Computed values

HSEsol predicts that the (11-20) surface of Ru2Co [P-6m2] (4.0 Å film) has a density of states within about 0.2 eV of the Fermi level of 0.381 states/eV per atom, a spin polarisation near the Fermi level of 18.16 % and a largest spin moment on one atom of 2.229 μB.

r2SCAN predicts that the (001) facet of Mg-In-Sn compound Mg4In4Sn [I4/mmm, tetragonal] (8.8 Å slab) has a density of states within about 0.2 eV of the Fermi level of 0.423 states/eV per atom.

PBEsol gives CuAlSe2 [R3m] a density of states within about 0.2 eV of the Fermi level of 0.093 states/eV per atom.

HSE06 predicts that the (100) facet of Zr-Pt-Ga compound Zr4PtGa [I422, tetragonal] (6.7 Å slab) has a density of states within about 0.2 eV of the Fermi level of 0.698 states/eV per atom.